Simulation summary

## sapphire (alumina), Rh interstitial (Rh_i), charge 0, spin 1/2, about C1 symmetry, nucleus: Al with 5 O at 1.80 to 1.98 Å, 2.42 Å from the atom with the most spin
hybrid DFT (HSE06) results
e²qQ/h of ²⁷Al: 5.29 MHz
η_EFG: 0.49
Voronoi spin population of the atom: -0.010 electrons
s-projected spin magnetization within the atom's PAW sphere: -0.002 electrons
p-projected spin magnetization within the atom's PAW sphere: -0.003 electrons
Nd↑ − Nd↓ in the atom's PAW sphere: -0.001 electrons

## initially unpassivated GaAs(110) with oxygen adsorbed to an areal density of 13.3 atoms/nm², reaction 1/2 O2(g) → O(surface), 1.35 nm² cell
RPBE//r2SCAN+rVV10 results
remark: r2SCAN+rVV10 missed its lab check on metals; a rebuilt layer, which a real surface needn't reach
mean energy change of the reaction on going from zero to this coverage: -2.07 eV
incremental reaction energy, averaged from 8.9 per nm² up to this coverage: -1.99 eV